Crystal, Symmetry, Functional, Result
MgNi3Si6, R-3m, r2SCAN, atomic volume 14.1 Å^3/atom
Y2Ni5Ge3, Cmc21, r2SCAN, N(EF) 0.71 per eV per atom